Simulation summary

r²SCAN gives interstitial H at the Σ7 (321)[-111] symmetric tilt grain boundary in CsCl-type RuAl (solute concentration per unit boundary area: 3.0 nm⁻²) a smallest distance between an hydrogen atom and any ruthenium atom of 1.74 angstrom, a smallest distance between an hydrogen atom and any aluminum atom of 1.94 angstrom, a QTAIM (Bader) atomic charge of the H solute of -0.41 e and a change in grain boundary normal expansion with respect to the clean boundary of 0.12 angstrom.